Computed values

rhombohedral Co4Fe3 (space group R3, rhombohedral) by MACE-MPA-0 (machine-learned potential) → lowest optical phonon frequency at Γ (imaginary shown as negative) 112.5 cm-1
gamma-HZr, (001)-plane biaxial strain: -0.8% by LDA → lowest optical phonon frequency at Γ (imaginary shown as negative) 142.8 cm-1
orthorhombic BrIn (space group Cmcm, orthorhombic), (010)-plane biaxial strain: -4.5% by LDA → lowest optical phonon frequency at Γ (imaginary shown as negative) 28.83 cm-1
hexagonal In9Ir2La (space group P6/mmm, hexagonal) by MACE-MPA-0 (machine-learned potential) → lowest optical phonon frequency at Γ (imaginary shown as negative) 27.33 cm-1
Zn2SnGeO6 (space group R3) by rigid-ion Morse (force field) → lowest optical phonon frequency at Γ (imaginary shown as negative) 133.6 cm-1
Pd2Cu13 (space group P-1) by PET-OMat-S (machine-learned potential) → lowest optical phonon frequency at Γ (imaginary shown as negative) 97.11 cm-1
monoclinic C10H8I2N2Pt (space group C2/c, monoclinic) by PET-MAD-S 1.6+D3(BJ) (machine-learned potential) → lowest optical phonon frequency at Γ (imaginary shown as negative) 15.44 cm-1
orthorhombic Mo2NbW5 (space group Cmmm, orthorhombic) by GGA-PBEsol → lowest optical phonon frequency at Γ (imaginary shown as negative) 122.4 cm-1
hexagonal CScSeY (space group P6_3mc, hexagonal) by GGA-PBEsol → lowest optical phonon frequency at Γ (imaginary shown as negative) 83.42 cm-1
rhombohedral Co3FePd3 (space group R3m, rhombohedral) by MACE-MPA-0 (machine-learned potential) → lowest optical phonon frequency at Γ (imaginary shown as negative) 52.54 cm-1
CO2 (space group Cmce), at 0.5 GPa by LDA → lowest optical phonon frequency at Γ (imaginary shown as negative) 91.65 cm-1
K2Pt4SeS5 (space group Cm) by PET-OMat-S (machine-learned potential) → lowest optical phonon frequency at Γ (imaginary shown as negative) 47.99 cm-1
cubic CoH6Rb3 (space group Fm-3m, cubic) by MACE-MPA-0 (machine-learned potential) → lowest optical phonon frequency at Γ (imaginary shown as negative) 79.17 cm-1
rhombohedral GaIn4PSb4 (space group R3m, rhombohedral) by PET-OMat-S (machine-learned potential) → lowest optical phonon frequency at Γ (imaginary shown as negative) 23.88 cm-1
orthorhombic ClLiO2 (space group Cmcm, orthorhombic) by LDA (remark: doubtful: it relaxed to a cell whose proportions differ from the given one's by over 8%) → lowest optical phonon frequency at Γ (imaginary shown as negative) 76.49 cm-1
La4Tl3 (space group R-3) by r²SCAN → lowest optical phonon frequency at Γ (imaginary shown as negative) -50.60 cm-1
hexagonal In3Rh2Y3Zn (space group P-62m, hexagonal) by PET-OMAD-S (machine-learned potential) → lowest optical phonon frequency at Γ (imaginary shown as negative) 83.35 cm-1
tetragonal HfTa2Zn3 (space group P4/mmm, tetragonal) by HSEsol → lowest optical phonon frequency at Γ (imaginary shown as negative) 88.41 cm-1
LiYNiSn (space group F-43m) by GGA-PBEsol → lowest optical phonon frequency at Γ (imaginary shown as negative) 145.8 cm-1
HfGeO4 (space group Cmmm) by SevenNet-0 (machine-learned potential) → lowest optical phonon frequency at Γ (imaginary shown as negative) 133.3 cm-1
GaAlBi2 (space group Pmm2) by PET-OMAD-S (machine-learned potential) → lowest optical phonon frequency at Γ (imaginary shown as negative) 27.34 cm-1
Ba2SrPbTe4 (space group P2/m) by PET-OMat-S (machine-learned potential) → lowest optical phonon frequency at Γ (imaginary shown as negative) 33.41 cm-1
rhombohedral As4BGa2In (space group R3m, rhombohedral) by PET-OMat-S (machine-learned potential) → lowest optical phonon frequency at Γ (imaginary shown as negative) 45.15 cm-1
tetragonal CoCuSe2 (space group P-4m2, tetragonal) by rVV10 (remark: not the ground state) → lowest optical phonon frequency at Γ (imaginary shown as negative) 96.18 cm-1
ZrTi2VC4 (space group C2/m) by PET-MAD-S 1.6 (machine-learned potential) → lowest optical phonon frequency at Γ (imaginary shown as negative) 144.7 cm-1
tetragonal Ag4MgPd4 (space group I4/mmm, tetragonal) by PET-OMat-S (machine-learned potential) → lowest optical phonon frequency at Γ (imaginary shown as negative) 98.70 cm-1
tetragonal GePtSiZr2 (space group I4/m, tetragonal) by PET-OMat-S (machine-learned potential) → lowest optical phonon frequency at Γ (imaginary shown as negative) 48.23 cm-1
hexagonal GeMnN2 (space group P6_3/mmc, hexagonal) by HSE06 → lowest optical phonon frequency at Γ (imaginary shown as negative) 59.88 cm-1
tetragonal BaGa2HfO6 (space group P4/mmm, tetragonal) by MACE-MPA-0 (machine-learned potential) → lowest optical phonon frequency at Γ (imaginary shown as negative) -206.6 cm-1
monoclinic Al7Co2Mn2 (space group C2/m, monoclinic) by MACE-MPA-0 (machine-learned potential) → lowest optical phonon frequency at Γ (imaginary shown as negative) 121.8 cm-1
orthorhombic Al2Cu2InSc2Sn (space group Cmmm, orthorhombic) by PET-MAD-S 1.6 (machine-learned potential) → lowest optical phonon frequency at Γ (imaginary shown as negative) 68.09 cm-1
orthorhombic BCU (space group Cmcm, orthorhombic), under biaxial strain of +2.4% in the (001) plane, other dimensions fixed by GGA-PBEsol → lowest optical phonon frequency at Γ (imaginary shown as negative) 122.3 cm-1